Computed values

DFT (PBEsol) gives the (101) surface of Ta4CoSi (P4/mcc) (7.7 Å film) an E_surf of 2.99 J m-2.
r2SCAN meta-GGA predicts that a sheet of rhombohedral barium lead iodide BaPbI (R-3m) (2-layer) (remark: doubtful) has a work function φ of 4.63 eV.
HSE06 hybrid DFT gives orthorhombic Cu2SiSSe2 (Cmc21) a mean atomic volume of 19.8 A^3/atom.
vdW-DF predicts that monoclinic Au7Cd2Ag intermetallic (Cm) (remark: doubtful: it includes the strain energy of another functional's geometry) has an E_form of -0.06 eV/atom.
r2SCAN meta-GGA predicts that Pd_Al in rhombohedral titanium aluminum carbide Ti3AlC (R-3m) (1 out of 7) has a lattice constant a of 5.893 Å, a c-axis length of 7.204 Å, a mean distance between the dopant and its 12 nearest neighbours of 2.939 Å and a ΔV/V (per-atom volumes) of -0.194 %.
HSE06 hybrid DFT gives the (101) face of tetragonal NiCu4 intermetallic (I4/mmm) (film thickness 7.4 Å) a work function φ of 4.37 eV.
rev-vdW-DF2+SOC predicts that the (11-20) surface of U2SbN2 (P-3m1) (5.7 Å film) (remark: doubtful: the cells may be in different spin or electronic states, so their differences needn't come from the stated change) has a maximum local spin moment of 1.090 μB and a largest absolute orbital contribution to an atom's magnetic moment of 1.482 μB.
HSE06 hybrid DFT gives the (100) face of orthorhombic Cd4HgSeTe4 (Imm2) (film thickness 6.8 Å) a mean nearest-neighbor separation of 2.727 Å, a height difference between the highest and lowest nuclei in the film of 5.021 Å and a minimum atomic pair distance r_min of 2.604 Å.
r2SCAN meta-GGA gives monoclinic indium scandium aluminum oxide InScAl2O6 (Cm) a CBM effective mass of 0.46 mₑ.
SOGGA predicts that Sc_Ti in trigonal titanium nickel silicide TiNi2Si6 (P-3m1) (1 out of 4) has a substitution energy of -0.21 eV.
SG4 predicts that the (10-10) face of hexagonal cobalt nickel arsenide CoNiAs (P-62m) (film thickness 10.4 Å) has a DOS near E_F (about ±0.2 eV) of 0.959 states/eV per atom.
HISS predicts that the (11-20) face of hexagonal cesium nickel bromide CsNiBr3 (P63/mmc) (film thickness 14.8 Å) has a calculated band gap E_g of 3.92 eV.
r2SCAN+rVV10 gives the (100) face of orthorhombic Ti2VSi2Ge (Cmmm) (film thickness 10.6 Å) a DOS near E_F (about ±0.2 eV) of 0.590 states/eV per atom.
PET-OMAD-S (machine-learned potential) gives the (100) face of orthorhombic In3Ga2PSb4 (Imm2) (film thickness 8.8 Å) an E_surf of 0.43 J m-2.
r2SCAN meta-GGA predicts that S_Br in monoclinic HfCl2Br2 (P2/c) (1 out of 12) has a total spin magnetic moment of the cell of 1 μB and a maximum local spin moment of 0.607 μB.
SCAN+rVV10 gives Zn_Tl in cubic thallium rhenium chloride Tl2ReCl6 (Fm-3m) (1 out of 8) (remark: not the ground state) a total spin magnetic moment of the cell of 11 μB and a maximum local spin moment of 2.358 μB.
DFT (PBEsol) predicts that the (001) face of tetragonal VNi intermetallic (P4/nmm) (film thickness 10.8 Å) has a DOS near E_F (about ±0.2 eV) of 1.096 states/eV per atom, a spin polarization near E_F of 18.41 % and a maximum local spin moment of 1.186 μB.
HISS predicts that Sr5Ga2Bi (Fmmm) has a DOS near E_F (about ±0.4 eV) of 0.681 states/eV per atom.
HSE06 hybrid DFT gives the (110) face of cubic Co3Al intermetallic (Fm-3m) (film thickness 7.9 Å) (remark: doubtful: the cells may be in different spin or electronic states, so their differences needn't come from the stated change) a magnetic moment per atom of 1.25 μB per atom.
r2SCAN meta-GGA predicts that Hf_Zr in hexagonal zirconium tantalum carbide ZrTa4C3 (P63/mmc) (doped with 25% hafnium) has a DOS near E_F (about ±0.4 eV) of 0.469 states/eV per atom.
HSE06 hybrid DFT predicts that Ag_In (11-fold site) in tetragonal ZrPtIn5 intermetallic (P4/mmm) (1 out of 20) has a DOS near E_F (about ±0.4 eV) of 0.335 states/eV per atom.
PBEsol+DMFT gives Cr_Cu in cuprite (Cu2O) (1 out of 16) a max. long-lived d moment (PM state) of 4.562 μB and a max. instantaneous d moment of 4.612 μB.
r2SCAN meta-GGA gives Se_Br in a sheet of lanthanum bromide LaBr2 (1 out of 24) (remark: doubtful: the cells may differ in a second way, such as a distortion that only some of them made, so their differences needn't come from the stated change) a work function φ of 4.04 eV.
MACE-MPA-0 (machine-learned potential) predicts that MnFeCo3Ni2Pd (P-1) has a mean atomic volume of 12.0 A^3/atom.